{"formula": "Ba3Sr3Ag2Zn", "sg": "Amm2", "xc": "r²SCAN", "remark": "elastically unstable", "density ρ [g/cm3]": 4.38}
{"formula": "Sr₃Ge₄Si₂", "sg": "C2/m", "xc": "r²SCAN", "average atomic basin volume of strontium from Bader analysis [Å^3]": 20.1, "average atomic basin volume of germanium from Bader analysis [Å^3]": 28.6, "average atomic basin volume of silicon from Bader analysis [Å^3]": 25.6}
{"formula": "TlKCO₃", "sg": "C2/c", "xc": "r²SCAN", "volume [Å³ per atom]": 16.3}
{"formula": "AlAgSc₃", "sg": "Cmcm", "xc": "r²SCAN", "μ0M [T]": 0.17, "spin polarization at the Fermi level [%]": 27}
{"formula": "IrRbO₃", "sg": "Cmcm", "xc": "r²SCAN", "Fermi-level density of states g(EF) in the presence of SOC [per eV per atom]": 0.38, "E_coh (SOC) [eV per atom]": 4.32}
{"formula": "Cs2BaCaBr6", "sg": "Pmmn", "xc": "r2SCAN+rVV10", "formation energy [eV per atom]": -2.24}
{"formula": "rutile HfO2", "sg": "P42/mnm", "observed": "HfO2 (monoclinic, P21/c): cohesive energy 7.6959 eV per atom (0 K)", "xc": "r²SCAN", "E_coh (SOC) [eV per atom]": 7.66}
{"formula": "ordered RuI₂.₅Br₀.₅", "sg": "Amm2", "xc": "r2SCAN+rVV10", "nearest-neighbour Ru–Br distance [Å]": 2.50, "nearest-neighbour Ru–I distance [Å]": 2.64}
{"formula": "CaYAg10", "sg": "Pmmm", "xc": "r²SCAN", "ωp [eV]": 5.34, "r.m.s. Fermi speed [×10⁵ m/s]": 6.92, "product of resistivity and mean free path [×10⁻¹⁶ Ω m²]": 13.5, "smallest intraband plasma frequency [eV]": 4.20, "largest intraband plasma frequency [eV]": 6.74, "ρ0λ along the best axis [×10⁻¹⁶ Ω m²]": 9.50}
{"formula": "GaInP₂S₈", "sg": "P222", "xc": "r2SCAN+rVV10", "remark": "elastically unstable", "elastic stiffness constant C11 [GPa]": 67.7, "elastic stiffness constant C12 [GPa]": 0.0, "elastic stiffness constant C13 [GPa]": 7.4, "elastic stiffness constant C22 [GPa]": 64.6, "elastic stiffness constant C23 [GPa]": 5.7, "elastic stiffness constant C33 [GPa]": 10.6}
{"formula": "NiThSi", "sg": "I4₁md", "xc": "r²SCAN", "n(Si 3p) per atom summed over filled states": 3.0, "occupied Si 3p band centre relative to EF [eV]": -2.59}
{"formula": "InGe₆Se₈", "sg": "R3̄", "xc": "r2SCAN+rVV10", "n(Se 4p) per atom summed over filled states": 4.3, "occupied Se 4p band centre relative to EF [eV]": -2.80}
{"formula": "MgBa₂SbO₆", "sg": "Fm3̄m", "xc": "r²SCAN", "wavelength of the dip in R(λ) [nm]": 670, "R at the reflectance dip [%]": 1}
{"formula": "ordered MgIn₄.₅Ga₀.₅", "sg": "P4/mmm", "xc": "r²SCAN", "ωp [eV]": 7.69, "r.m.s. Fermi speed [×10⁵ m/s]": 11.7, "product of resistivity and mean free path [×10⁻¹⁶ Ω m²]": 10.3, "smallest intraband plasma frequency [eV]": 7.34, "largest intraband plasma frequency [eV]": 7.86, "ρ0λ along the best axis [×10⁻¹⁶ Ω m²]": 9.89}
{"formula": "BiLa₅Se₄", "sg": "Immm", "xc": "r2SCAN+rVV10", "La-5d N(EF) per eV per La atom": 0.80, "La-4f N(EF) per eV per La atom": 0.19, "Bi-6s N(EF) per eV per Bi atom": 0.004, "Bi-6p N(EF) per eV per Bi atom": 0.12, "Se-4p N(EF) per eV per Se atom": 0.062}
{"formula": "Al₄Au₃RuLa₂", "sg": "P4̄m2", "xc": "r²SCAN", "compression modulus [GPa]": 109}
{"formula": "Y3Sb2Se", "sg": "Immm", "xc": "r2SCAN+rVV10", "reflectance at a wavelength of 450 nm [%]": 35, "reflectance at a wavelength of 550 nm [%]": 34, "reflectance at a wavelength of 633 nm [%]": 30, "reflectance at a wavelength of 650 nm [%]": 30}
{"formula": "SrTl₂F₈", "sg": "C2/m", "xc": "r2SCAN shifted to the HSE06 gap", "n∞": 1.68, "ε∞": 2.82, "refractive index at 589 nm": 1.70, "birefringence Δn at long wavelengths": 0.041, "birefringence value (Δn) at λ = 589 nm": 0.043, "Abbe number": 38}
{"formula": "Ir₄ScSr₂Ge₃", "sg": "P4̄m2", "xc": "r²SCAN", "wavelength of the dip in R(λ) [nm]": 530, "R at the reflectance dip [%]": 41}
{"formula": "Ti₆C₄Bi", "sg": "Cmcm", "xc": "r²SCAN", "calculated band-gap energy [eV]": 0.00}
{"formula": "Ce₂BaO₄", "sg": "Pnma", "xc": "r2SCAN+U", "mean net atomic charge of Ba from Bader analysis [e]": 1.52, "mean net atomic charge of Ce from Bader analysis [e]": 2.06, "mean net atomic charge of O from Bader analysis [e]": -1.41}
{"formula": "In₅MnCa", "sg": "P4/mmm", "xc": "r²SCAN", "net magnetic moment μ [μB per atom]": 0.50}
{"formula": "CaMo3O(PO4)3", "sg": "P21/m", "xc": "r2SCAN+U", "volume [Å³ per atom]": 13.0}
{"formula": "SmNdCs₂Se₄", "sg": "P2/m", "xc": "r2SCAN+rVV10", "hole effective mass along [100] [m₀]": 0.55, "b-axis hole effective mass [m₀]": 0.55, "out-of-plane hole effective mass (⊥ ab) [m₀]": 3.4}